Calculated properties

At the r2SCAN meta-GGA level, dissolved In in OsAl (Pm-3m) (rich limits set by the pure elements or spontaneous vacancies, ignoring other compounds) (remark: this method missed its lab check; this route is in doubt) shows an equilibrium activation energy Q for diffusion via Os vacancies in the Os-rich limit, measured from its lowest-energy site of 4.27 eV, a Q (V_Al mechanism, equilibrium, Os-rich, from the most stable site) of 6.60 eV, a Q (V_Os mechanism, equilibrium, Al-rich, from the most stable site) of 3.39 eV and an equilibrium activation energy Q for diffusion via Al vacancies in the Al-rich limit, measured from its lowest-energy site of 9.26 eV.